Computed values

crystal & theory & remark & enthalpy of activation at 298 K (one step) [kJ/mol] \\
\hline
the gas-phase reaction W(NEt2)6 → WH(NEt2)5 + EtN=CHMe & r²SCAN-D4//PBE0-D3(BJ) & not checked against measurements & 208.5 \\